First-principles data

When RuNi2Al3 (P-3m1) is calculated with PBEsol, the enthalpy of formation is -0.66 eV atom⁻¹.

When InGaS2 (P3m1) is calculated with PET-OMat-S+D3(BJ) (machine-learned potential), the enthalpy of formation is -0.63 eV atom⁻¹.

When Ti4Mo (I4/m) is calculated with RPA@r2SCAN, the enthalpy of formation is 0.00 eV atom⁻¹.

We ran SevenNet-0 (machine-learned potential) on TaRe3 (P4/nmm) and found that its enthalpy of formation is -0.17 eV atom⁻¹.

We ran PBEsol on HInS2 (R3m) and found that its enthalpy of formation is -0.42 eV atom⁻¹.

When PtPd2In (P4/mmm) is calculated with PBEsol, the enthalpy of formation is -0.42 eV atom⁻¹.

When IrSi2 (I4/mcm) is calculated with PBEsol, the enthalpy of formation is -0.45 eV atom⁻¹.

When AgLi2LaP2 (P-3m1) is calculated with HSE06, the enthalpy of formation is -0.93 eV atom⁻¹.

We ran LDA on VMoS4 (Amm2) (remark: doubtful: it includes the strain energy of another functional's geometry) and found that its enthalpy of formation is -1.07 eV atom⁻¹.

We ran r2SCAN+SOC on In2Al4P3Bi3 (P3m1) (remark: doubtful: it includes the strain energy of another functional's geometry) and found that its enthalpy of formation is -0.19 eV atom⁻¹.

We ran LDA on CuGa2AsSe2 (I-4m2) and found that its enthalpy of formation is -0.40 eV atom⁻¹.

When YB2 (I4/mmm) is calculated with PET-OMAD-S (machine-learned potential), the enthalpy of formation is 0.35 eV atom⁻¹.

When Sr2ZnCd3Al2Si2 (C2) is calculated with r²SCAN, the enthalpy of formation is -0.30 eV atom⁻¹.

We ran HSE06 on Sr4AsP (Cmcm) and found that its enthalpy of formation is -0.91 eV atom⁻¹.

We ran r2SCAN+SOC on BeHg5Se4Te2 (P3m1) and found that its enthalpy of formation is -0.24 eV atom⁻¹.

We ran RPA@r2SCAN on RbGaH4 (F-43m) and found that its enthalpy of formation is -0.21 eV atom⁻¹.